## La4Te2I3 in P-3m1
optB86b-vdW results
barrier height for layer gliding: 1.42 meV/Å^2
interlayer slip barrier (harder-to-shear interface if there are two): 1.42 meV/Å^2

## monoclinic CdTl2Br8 in No. 12, start: r²SCAN
G0W0 from r2SCAN results
G0W0-corrected r2SCAN minimum direct band gap: 2.75 eV
difference between the direct and fundamental band gaps (G0W0 from r2SCAN): 0.05 eV

## CuMg2IrO6 in P1
r2SCAN results
remark: the magnetic order is undecided
total magnetic moment per atom: 0.00 μ_B/atom

## Ca2Pd9As3 in C2/c
r2SCAN results
calculated energy band gap: 0.00 eV

## HfPd4In3 in I4/mmm
r2SCAN results
density: 11.23 g/cm³
ΔE vs. competing phases: 17 meV atom⁻¹
cohesion energy: 4.40 eV/atom
electronic density of states at the Fermi level N(E_F): 0.23 per eV per atom

## monoclinic SnLi2Se3 (010) surface in No. 9
r2SCAN+rVV10 results
remark: a learned potential puts a cut that couldn't be used 0.06 J/m² lower
electron affinity χ from a semilocal functional: 3.98 eV
ionization potential (semilocal DFT): 5.77 eV

## CeNi2Cu2Al in Cmmm
r2SCAN results
atomic volume: 14.9 Å³ per atom

## rhombohedral Sr4Ba3O7 in No. 166
r2SCAN results
electronic contribution to the dielectric constant from r2SCAN: 3.71

## orthorhombic CoAc3O6 in No. 36
r2SCAN (on a learned potential's structures, which DFT didn't relax again where its forces were small, with any size correction from that potential's own relaxations) results
interstitial Cu migration barrier along the lowest-energy path: 0.632 eV

## orthorhombic Rh2CaO4 in No. 62
r2SCAN+rVV10 results
calculated energy band gap: 1.24 eV

## orthorhombic Al2InN3 in No. 36
HSE06+D3 results
total magnetic moment per atom: 0.00 μ_B/atom

## corundum-type In2O3 in R-3c
HSE06 results
calculated smallest valence-to-conduction band separation at the same k-point: 2.74 eV
calculated E_g^SOC: 2.74 eV
measured: optical gap 3.7 eV (corundum (α)); In2O3 (Ia-3): band gap 2.6 eV